First-principles data

With HSE06 on r²SCAN geometries, we obtain for an O atom (neighbours Ga at 1.88 Å (which has 4 O), Zn at 1.98 Å (4 O), Zn at 2.05 Å (3 O), In at 2.42 Å (5 O); 2.87 Å from the defect) at an O vacancy (charge +1; the missing O was bonded to 1 In and 3 Zn; nearest metals Zn at 1.9 Å, Zn at 2.1 Å, In at 2.1 Å, Zn at 2.5 Å and Ga at 3.3 Å) in a-InGaZnO4 (remark: a learned potential made the glass; it may ionize in a larger cell; this form is never the stable one in HSE06) a Ns↑ − Ns↓ in the atom's PAW sphere of 0.016 electrons and a p contribution to the atom's net spin in its projector augmented-wave (PAW) sphere of 0.040 electrons.